Computed values

Task: estimate the RPBE at r²SCAN's lattice result for C on Si's site next to C on Si's site in 4H-SiC (space group P63mc) (4H polytype, charge +1, C1 symmetry, local vibrational mode: the highest of 5) (remark: may lie within the host's longitudinal optical band).
Answer: harmonic wavenumber 999 cm-1

Q: What does r²SCAN ΔSCF on r²SCAN+rVV10 geometries give for a surface Hf atom (bonded to 4 O and 2 F, and to N of the adsorbate; 0.9 Å below the adsorbate-free surface's top heavy atom) beside reacted trisilylamine (split into H6NSi2 (on Hf) and SiH3 (on O)) on fluorinated monoclinic HfO2(001), with 7.6 bridging F per nm² (coverage 0.95 per nm²) (remark: its lab check passed, but had no case like this; one of several forms of this termination; the surface is metastable, as it has a lower form; its calibration, in a metal, may not carry over; other products may be lower; less sure for a transition metal in a compound)?
A: The core-level Hf 4f7/2 binding energy (from the vacuum level of the adsorbate-free surface, calibrated to one measured line) is 22.83 eV.

Task: estimate the DD-PBE0 on HSE06 geometries result for the complex formed by a Ga-on-Al substitution and a C-on-O substitution in corundum (Al2O3) (defect charge +1, electron spin 1/2, point symmetry ~C1) (remark: this charge is never the stable one).
Answer: net spin on all the Al atoms 0.07 electrons, net spin on all the C atoms 0.68 electrons, net spin on all the Ga atoms 0.03 electrons and net spin on all the O atoms 0.22 electrons

Task: estimate the GGA-PBEsol result for B diffusion along the Σ9 (114)[1-10] symmetric tilt grain boundary in bcc Mo (remark: the same calculation in r2SCAN missed its lab check).
Answer: migration barrier of the interstitial B (along [1-10]) 1.93 eV and migration barrier of the interstitial B (along [22-1]) 3.62 eV